V2WSiGe5 (P1, no. 1), uniaxial strain ε = -3.6% along [010]
functional: r2SCAN
mean atomic volume: 14.0 A^3/atom

MnRu4Si3 (I4/mmm)
functional: HSE06
mean atomic volume: 12.5 A^3/atom

Rb2AgF5 (P4/mmm, no. 123)
functional: PBEsol
mean atomic volume: 19.6 A^3/atom

Cs2PbF2I4 (I4/mmm, no. 139)
functional: HSE06
mean atomic volume: 43.1 A^3/atom